Computed values

## hexagonal B$_{14}$Cr$_{3}$Zr$_{2}$ [P-6m2]
DFT (r2SCAN) results
mass density: 5.07 g/cm3
E$_{hull}$ (compound itself excluded from the hull): 128 meV/atom
cohesive energy: 6.12 eV atom⁻¹
DOS at E$_{F}$: 0.21 per eV per atom